Computed values

- monoclinic hafnia (space group P2<sub>1</sub>/c), Fe substituting for Hf, charge state -2, 4 unpaired electrons, free-carrier scattering neglected, defect concentration 1 × 10²⁰ cm⁻³: r²SCAN + T-matrix and Boltzmann transport (remark: this method missed its lab check on dopants that give free carriers; the defect's scattering is probably a little low; leaves out scattering by the defect's spin or reorientation; the host's anharmonic force constants fit less well than usual) average defect scattering rate of 1.5 THz phonons from the force-constant difference alone 5.3 ns⁻¹, average defect scattering rate of 2 THz phonons from the force-constant difference alone 51 ns⁻¹, average defect scattering rate of 3 THz phonons from the force-constant difference alone 83 ns⁻¹, average defect scattering rate of 4 THz phonons from the force-constant difference alone 65 ns⁻¹, average defect scattering rate of 6 THz phonons from the force-constant difference alone 83 ns⁻¹, average defect scattering rate of 8 THz phonons from the force-constant difference alone 86 ns⁻¹
- elementary step Rh(CH<sub>2</sub>CHCH<sub>2</sub>)(CO)<sub>2</sub>(ads) + H(ads) → Rh(CO)<sub>2</sub>(ads) + CH<sub>3</sub>CHCH<sub>2</sub>(ads) on RhAl(110) (Al/Rh termination) precovered with 7.9 H atoms/nm², 1.01 nm² of surface per periodic cell: rev-vdW-DF2 (remark: this method missed its lab check on clean surfaces' barriers; the barrier may be too low, as DFT didn't follow the whole path; DFT didn't follow the whole path) barrier height from the separately adsorbed reactants 0.81 eV
- C adatom with one dangling bond and three Si back-bonds, positioned over a second-layer C, near the 4H-SiC/SiO<sub>2</sub> interface on the polar faces, 0.5 Å into the amorphous SiO2 from interface 1, the Si face, (0001), of 4H-SiC against SiO2, total charge 0, reaction: C• + HF → C-F + H: r²SCAN+rVV10 (remark: one path at one site in one model; the released atom ends up bonded, not free; an end point may not be fully relaxed; the path dips below its start; not checked against measurements) initial-state energy on the reaction path, measured from the bare neutral dangling bond and isolated HF -0.49 eV
- aqueous equilibrium [Ce(C2H5NO2)(OH)(H2O)5]³⁺ + C2H4NO2⁻ ⇌ [Ce(C2H5NO2)2(OH)2(H2O)4]²⁺, ligand, in any protonation state: glycinate: ωB97M-V/SMD//B3LYP-D4 with no outer waters (remark: this method missed its lab check; the method's mean absolute error on like measurements is 9.3 log units) log K for binding at 25 °C 13.3, standard reaction Gibbs energy at 25 °C -76.1 kJ mol⁻¹
- Cr on Mo's site in free-standing monolayer MoSSe (Janus 2H): rev-vdW-DF2 stable charge state at midgap Fermi level 0.00 e
- amorphous In-Ga-Zn oxide (In:Ga:Zn = 2:1:3), O atom (bonded to 2 In and 2 Zn; 2.93 Å from the defect) at two interstitial H from a split H2 (charge 0; as one H on metal and a hydroxyl; the metals nearest to either H are Zn at 1.7 Å, Zn at 1.8 Å, Zn at 2.2 Å, In at 2.6 Å and In at 2.8 Å): r²SCAN (remark: such values missed their lab check; a learned potential made the glass) ¹⁷O C_Q 1.26 MHz, quadrupolar asymmetry parameter η<sub>Q</sub> 0.45
- clean Si<sub>0.5</sub>Ge<sub>0.5</sub>(100)-p(2×2) with buckled dimers, Cl atom (bonded to Al, and to Si of the surface) of intact adsorbed AlCl3, 0.82 nm⁻² coverage: r²SCAN ΔSCF on r²SCAN+rVV10 geometries (remark: not checked against measurements; one random arrangement of the alloy) ΔBE(Cl 2p3/2) vs. Cl bonded to Al in AlCl<sub>3</sub>(g) -1.79 eV, Cl 2p3/2 BE shift, initial-state part (reference: Cl bonded to Al in gas-phase AlCl<sub>3</sub>) 0.75 eV, final-state component ΔE<sub>final</sub> of the Cl 2p3/2 shift from Cl bonded to Al in AlCl<sub>3</sub> gas -2.54 eV
- amorphous InGaZnO<sub>4</sub>, O atom (bonded to 3 Ga; 3.34 Å from the defect) at interstitial H (charge -1; as a hydroxyl; nearest metals Ga at 2.6 Å, Ga at 2.7 Å, In at 2.9 Å, Ga at 3.0 Å and Ga at 3.4 Å): r²SCAN (remark: not checked against measurements; a learned potential made the glass; metals trap two of the electrons, and in HSE06 such forms are almost never as stable as charge +1; includes a lasting rearrangement of the glass; without the cell's charged background, about 0.2 eV higher per unit of positive charge; with the core hole its sign may differ) ΔE<sub>B</sub>(O 1s, initial state) with respect to the pristine-film O average 0.33 eV, O 1s BE shift (initial state only, same atom, defective minus pristine) 0.28 eV